Sc2HfRu3 in P4/mmm by PBEsol => elastic constant C33 306.5 GPa, elastic constant C44 61.42 GPa, Poisson's ratio (Hill average) 0.305, longitudinal speed of sound in a polycrystal 5.319 km/s, transverse speed of sound in a polycrystal 2.816 km/s, elastic Debye temperature 371.2 K
CdZnSiGeAs4 in I-4 by r2SCAN => elastic constant C33 98.38 GPa, elastic constant C44 50.75 GPa, energy of mixing from CdZnSi2As4 and CdZnGe2As4 in the I-4 structure 1.959 meV/atom, Poisson's ratio (Hill average) 0.264, longitudinal speed of sound in a polycrystal 4.814 km/s, transverse speed of sound in a polycrystal 2.727 km/s
Ti4MoCo3 in P4/mmm by PBEsol => elastic constant C33 324.3 GPa, elastic constant C44 49.10 GPa, Poisson's ratio (Hill average) 0.372, longitudinal speed of sound in a polycrystal 6.005 km/s, transverse speed of sound in a polycrystal 2.708 km/s, elastic Debye temperature 383.6 K
LaAlGe2 in P-3m1 by PBEsol => elastic constant C33 116.7 GPa, elastic constant C44 49.03 GPa, Poisson's ratio (Hill average) 0.328, longitudinal speed of sound in a polycrystal 4.380 km/s, transverse speed of sound in a polycrystal 2.214 km/s, elastic Debye temperature 262.2 K
TiIr2In in I4/mmm by HSE06 => elastic constant C33 364.1 GPa, elastic constant C44 121.8 GPa, Poisson's ratio (Hill average) 0.296
Ti2AgAl3 in P3m1 by PBEsol => elastic constant C33 232.8 GPa, elastic constant C44 35.70 GPa, Poisson's ratio (Hill average) 0.343, longitudinal speed of sound in a polycrystal 5.668 km/s, transverse speed of sound in a polycrystal 2.773 km/s, elastic Debye temperature 364.7 K
Al2PAs in I-42d by r2SCAN => elastic constant C33 127.6 GPa, elastic constant C44 63.11 GPa, Poisson's ratio (Hill average) 0.256, Vickers hardness (empirical estimate) 7.345 GPa, longitudinal speed of sound in a polycrystal 6.957 km/s, transverse speed of sound in a polycrystal 3.982 km/s
Nb6WPt in I4/mmm by PBEsol => elastic constant C33 318.6 GPa, elastic constant C44 74.34 GPa, Poisson's ratio (Hill average) 0.350, longitudinal speed of sound in a polycrystal 5.208 km/s, transverse speed of sound in a polycrystal 2.501 km/s, elastic Debye temperature 325.9 K
Hf2PdNiSi2 in R3m by PBEsol => elastic constant C33 279.0 GPa, elastic constant C44 73.79 GPa, Poisson's ratio (Hill average) 0.298, longitudinal speed of sound in a polycrystal 5.257 km/s, transverse speed of sound in a polycrystal 2.822 km/s, elastic Debye temperature 365.7 K
Co2CuAl3 in P4/mmm by PBEsol => elastic constant C33 225.8 GPa, elastic constant C44 135.6 GPa, Poisson's ratio (Hill average) 0.252, longitudinal speed of sound in a polycrystal 7.009 km/s, transverse speed of sound in a polycrystal 4.037 km/s, elastic Debye temperature 586.7 K
In2Al4P3Sb3 in P3m1 by PBEsol => elastic constant C33 118.4 GPa, elastic constant C44 25.22 GPa, Poisson's ratio (Hill average) 0.291, Vickers hardness (empirical estimate) 4.292 GPa
MgPdO3 in R-3 by PBEsol => elastic constant C33 222.1 GPa, elastic constant C44 82.50 GPa, highest zone-centre vibration of the computed cell 646.9 cm⁻¹, Poisson's ratio (Hill average) 0.308, longitudinal speed of sound in a polycrystal 6.894 km/s, transverse speed of sound in a polycrystal 3.634 km/s
V5RhPt4 in P4/mmm by PBEsol => elastic constant C33 451.0 GPa, elastic constant C44 171.0 GPa, Poisson's ratio (Hill average) 0.267, longitudinal speed of sound in a polycrystal 5.802 km/s, transverse speed of sound in a polycrystal 3.272 km/s, elastic Debye temperature 453.4 K
Ti3WAl2C2 in P3m1 by PBEsol => elastic constant C33 306.4 GPa, elastic constant C44 134.1 GPa, Poisson's ratio (Hill average) 0.193, longitudinal speed of sound in a polycrystal 7.325 km/s, transverse speed of sound in a polycrystal 4.518 km/s, elastic Debye temperature 625.5 K
La2RhNiB2N2 in P-4m2 by HISS => elastic constant C33 311.5 GPa, elastic constant C44 78.99 GPa, Poisson's ratio (Hill average) 0.286
Cs2K2ZnSb2 in R-3m by PBEsol => elastic constant C33 32.08 GPa, elastic constant C44 3.95 GPa, Poisson's ratio (Hill average) 0.276, longitudinal speed of sound in a polycrystal 2.432 km/s, transverse speed of sound in a polycrystal 1.352 km/s, elastic Debye temperature 125.4 K
Zr2V3Ir in P6_3/mmc by PBEsol => elastic constant C33 271.7 GPa, elastic constant C44 63.88 GPa, Poisson's ratio (Hill average) 0.354, longitudinal speed of sound in a polycrystal 5.460 km/s, transverse speed of sound in a polycrystal 2.599 km/s, elastic Debye temperature 344.8 K
Zr6Al2P in P-62m by HSE06 => elastic constant C33 151.0 GPa, elastic constant C44 91.55 GPa, Poisson's ratio (Hill average) 0.285, longitudinal speed of sound in a polycrystal 6.004 km/s, transverse speed of sound in a polycrystal 3.290 km/s, elastic Debye temperature 400.4 K
CaCoNiSi2 in I-4m2 by PBEsol => elastic constant C33 190.2 GPa, elastic constant C44 86.33 GPa, Poisson's ratio (Hill average) 0.271, longitudinal speed of sound in a polycrystal 6.488 km/s, transverse speed of sound in a polycrystal 3.639 km/s, elastic Debye temperature 492.8 K
vanadium digermanide in P6_222 by r2SCAN => elastic constant C33 369.4 GPa, elastic constant C44 111.6 GPa, Poisson's ratio (Hill average) 0.192, longitudinal speed of sound in a polycrystal 6.307 km/s, transverse speed of sound in a polycrystal 3.893 km/s, elastic Debye temperature 525.3 K
Zr3Nb2MoN6 in P-6m2 by HSE06 => elastic constant C33 586.8 GPa, elastic constant C44 148.9 GPa, Poisson's ratio (Hill average) 0.265
Pd5SnSe2 in I4/mmm by rVV10 => elastic constant C33 60.92 GPa, elastic constant C44 29.02 GPa, Poisson's ratio (Hill average) 0.284
Hf5Zr2C7 in I4/mmm by PBEsol => elastic constant C33 528.2 GPa, elastic constant C44 169.1 GPa, Poisson's ratio (Hill average) 0.200
Y3RuGa3Ge2 in P-62m by PBEsol => elastic constant C33 183.7 GPa, elastic constant C44 85.46 GPa, Poisson's ratio (Hill average) 0.240, longitudinal speed of sound in a polycrystal 5.108 km/s, transverse speed of sound in a polycrystal 2.988 km/s, elastic Debye temperature 368.5 K